Calculated properties

When the CpRh(C2H4)2/purge/H2/purge sequence for thermal Rh ALD on Rh(211) (doses: 10 Pa for 2 s then 100 Pa for 10 s, with 5 s purges) is calculated with a mean-field microkinetic model on RPBE//rev-vdW-DF2 (worse than guessing on published processes) (remark: this model missed its lab check; every site acts as a step edge in the model; the precursor already loosens a ligand as it lands; the model has no sink for the precursor's carbon, so any that stays limits growth; the window has gaps), the lower limit of the ALD temperature window (scanned from 50 to 400 °C) is 50 °C.